First-principles data

compound, space group, system, functional, remark, isotropic hyperfine interaction with the oxygen-17 nucleus [MHz], A_dip(¹⁷O) (A∥ = A_iso + 2A_dip) [MHz]
monoclinic hafnium dioxide, "P21/c, monoclinic", "La incorporated on the Hf sublattice next to Zr incorporated on the Hf sublattice, charge 0, spin 1/2, about C1 symmetry, nucleus: O with 1 O at 2.09 Å and 4 Hf at 2.19 to 2.46 Å, 2.09 Å from the atom with the most spin", r2SCAN on HSE06 geometries, in a test radical the isotropic part was over 25% off the all-electron value, -93.8, -69.1